Calculated properties

r2SCAN+rVV10 gives monoclinic K8Sr4Hg4BiSb3As4 (space group Pm, no. 6) a shear modulus of 16 GPa.

r²SCAN gives Ca2Ge3O8 (space group R-3m) (temperature: 300) a lattice thermal conductivity along c at 300 K by the Boltzmann equation in r2SCAN of 12.29 W/(m K).

r²SCAN predicts that a (100) slab of orthorhombic Ta2VRe2 (space group Cmcm, no. 63) has a work function of 4.74 eV.

r2SCAN+rVV10 gives tetragonal thallium bismuth selenide (TlBiSe2) (space group P4/mmm, no. 123) a plasma frequency along a of 3.57 eV, a plasma frequency along b of 3.57 eV, a plasma frequency along c of 4.00 eV and a highest plasma frequency of any direction of 4.00 eV.

r2SCAN+rVV10 gives hexagonal Cs8AuTl6In5 (space group P63/m, no. 176) a density of 5.97 g/cm³, an energy above competing phases of -1 meV/atom and a cohesive energy of 2.15 eV/atom.

Boltzmann equation in the hybrid HSE06 gives monoclinic Sr3IrO6 (space group P21/c, no. 14) (remark: without scattering by spins) a ratio of the lattice thermal conductivity in HSE06 at 300 K in the best direction to that in the worst of 1.2, a lattice thermal conductivity in HSE06 at 300 K in the worst direction of 1.79 W/(m K) and a mean lattice thermal conductivity at 300 K by the Boltzmann equation in HSE06 of 1.95 W/(m K).

HSE gives tetragonal ordered Zr0.5Ti0.5IrSb (space group P-4m2, no. 115) a calculated least direct gap of 1.86 eV, a density of 10.64 g/cm³ and an energy above competing phases of 14 meV/atom.

r2SCAN+U predicts that Rb2Ni2(SO4)3 langbeinite (temperature: 300) (remark: without scattering by spins) has a lattice thermal conductivity in its best direction at 300 K by the Boltzmann equation in r2SCAN+U of 1.26 W/(m K), a mean lattice thermal conductivity with one isotope of each element at 300 K by the Boltzmann equation in r2SCAN+U of 1.27 W/(m K), a lattice thermal conductivity along a at 300 K by the Boltzmann equation in r2SCAN+U of 1.26 W/(m K), a lattice thermal conductivity along b at 300 K by the Boltzmann equation in r2SCAN+U of 1.26 W/(m K) and a lattice thermal conductivity along c at 300 K by the Boltzmann equation in r2SCAN+U of 1.26 W/(m K).

HSE predicts that orthorhombic Ca3Co2O7 (space group Cmc21, no. 36) has a calculated least direct gap of 1.69 eV.

r2SCAN+U gives tetragonal K5Ni2O4F (space group I4/mmm, no. 139) a formation energy of -1.56 eV per atom.

r2SCAN+rVV10 gives monoclinic Sr2Hf2(O2)F10 (space group C2/m, no. 12) a volume of 13.1 Å³ per atom.

r²SCAN predicts that Re6RuPt (space group P-6m2) has a calculated band gap of 0.00 eV.

r²SCAN predicts that trigonal Na3Ba2N (space group P-3m1, no. 164) has a mean ε2 of the transitions between bands from 800 to 2500 nm of 14.9, a mean absorption of a small sphere in water from 700 to 1350 nm of 19.7 μm² per μm³ and a mean absorption of a small sphere in water from 400 to 700 nm of 48.8 μm² per μm³.

r2SCAN+rVV10 predicts that tetragonal Y2PSe (space group P4/mmm, no. 123) has a bulk modulus of 92 GPa.

r2SCAN+rVV10 gives orthorhombic BaIn4Te7 (space group Pmn21, no. 31) a bulk modulus of 18 GPa.

r2SCAN+rVV10, without spin-orbit coupling, over all directions gives HfS3 (space group P21/m) a mean electron effective mass of 0.66 electron masses.